Simulation summary

Task: estimate the rev-vdW-DF2//r²SCAN+rVV10 result for the reaction AlI* + 2 F* → Al vacancy + AlF2I(g) at a top Al atom (originally bonded to 5 F) on fivefold-coordinated site on the α-AlF3 (01-12) surface (cell area 1.92 nm²) (remark: not checked against measurements; a state may be metastable).
Answer: desorption energy of the volatile etch product 4.10 eV

Q: What does r²SCAN+rVV10 give for the reaction Al(CH3)2* + F* → Al vacancy + AlF(CH3)2(g) at a top Al atom (originally bonded to 3 O and 3 F) on F-terminated α-Al2O3(0001) (15.3 F/nm²) (cell area 1.37 nm²) (remark: not checked against measurements)?
A: The desorption energy of the volatile etch product is 2.34 eV.

Q: What does ωB97M-V//r²SCAN+rVV10 give for the reaction Hf(OiPr)4* + 4 H* (on O) → Hf vacancy holding 4 H + Hf(OiPr)4(g) at a top Hf atom (originally bonded to 6 O) on bare monoclinic HfO2(-111) (1.31 nm² cell) (remark: not checked against measurements; crowded by its periodic images; the last uptake includes an O atom's return to its site)?
A: The desorption energy of the volatile etch product is 4.88 eV.

Task: estimate the r²SCAN+rVV10 result for the reaction Hf(PMe3)2* + 4 F* → Hf vacancy + HfF4(PMe3)2(g) at a top Hf atom (originally bonded to 6 F) on HfF4 (100) (cell area 1.52 nm²) (remark: not checked against measurements; a state may be metastable).
Answer: desorption energy of the volatile etch product 4.14 eV

Q: What does r²SCAN+rVV10 give for the reaction GaI* + 2 F* → Ga vacancy + GaF2I(g) at a top Ga atom (originally bonded to 3 F and 2 O) on fluorinated β-Ga2O3(010) with 11.6 F/nm² (cell area 1.37 nm²) (remark: not checked against measurements; the surface is metastable, as it has a lower form)?
A: The desorption energy of the volatile etch product is 5.06 eV.